First-principles data

Q: What does r2SCAN+D4 give for CuHgSCl (space group Pmc21)?
A: The mean electron effective mass is 0.34 electron masses.

Q: What does r2SCAN meta-GGA give for orthorhombic FrO<sub>10</sub>Pb<sub>2</sub>Ta<sub>3</sub> (space group Amm2)?
A: The mean electron effective mass is 0.62 electron masses.

Task: estimate the r2SCAN meta-GGA result for cubic O<sub>6</sub>PaRa<sub>2</sub>Y (space group Fm-3m) (remark: or more).
Answer: mean electron effective mass 50.00 electron masses

Task: estimate the r2SCAN+rVV10 result for tetragonal BaPb<sub>2</sub>S<sub>3</sub> (space group I4/mmm).
Answer: mean electron effective mass 0.28 electron masses

Task: estimate the r2SCAN meta-GGA result for chalcopyrite-type zinc germanium phosphide.
Answer: mean electron effective mass 0.41 electron masses

Q: What does r2SCAN meta-GGA give for chalcopyrite silver aluminum selenide (space group I-42d)?
A: The mean electron effective mass is 0.17 electron masses.

Q: What does r2SCAN meta-GGA give for monoclinic Cd<sub>2</sub>K<sub>2</sub>O<sub>3</sub> (space group P2<sub>1</sub>/c)?
A: The mean electron effective mass is 0.25 electron masses.

Task: estimate the r2SCAN meta-GGA result for tetragonal As<sub>2</sub>FeRbZn (space group I-4m2).
Answer: mean electron effective mass 1.28 electron masses

Task: estimate the r2SCAN meta-GGA result for chalcopyrite BeGeN<sub>2</sub>.
Answer: mean electron effective mass 0.38 electron masses

Task: estimate the r2SCAN+rVV10 result for monoclinic BaCuP<sub>3</sub>Si<sub>2</sub> (space group P2<sub>1</sub>/m).
Answer: mean electron effective mass 0.37 electron masses

Task: estimate the r2SCAN+rVV10 result for rhombohedral Mg<sub>5</sub>Sb<sub>2</sub>Si (space group R-3m).
Answer: mean electron effective mass 0.31 electron masses

Q: What does r2SCAN meta-GGA give for tetragonal FeSe (iron selenide) (space group P4/nmm)?
A: The mean electron effective mass is 2.69 electron masses.

Task: estimate the r2SCAN+rVV10 result for orthorhombic BiMnNa (space group Cmcm).
Answer: mean electron effective mass 0.85 electron masses

Task: estimate the r2SCAN+rVV10 result for Ge3Te2I2 (space group R-3m).
Answer: mean electron effective mass 0.59 electron masses

Q: What does r2SCAN meta-GGA give for 4H-tin diselenide?
A: The mean electron effective mass is 0.27 electron masses.
As measured, SnSe2 (P-3m1) has an electron mass of 0.4 m_e (single crystal, effective mass, n-type, uncertainty 0.2).

Task: estimate the r2SCAN meta-GGA result for rhombohedral BaO<sub>2</sub>Sr (space group R-3m).
Answer: mean electron effective mass 0.53 electron masses